compound & theory & remark & static k value \\
\hline
amorphous Y41Si22Lu21Hf16 oxide & r2SCAN meta-GGA & a learned potential made the glass & 14.4 \\
amorphous Al₂₂.₄Si₁₂.₂La₆.₁O₄₃.₉N₁₅.₄ & r2SCAN meta-GGA & a learned potential made the glass & 11.0 \\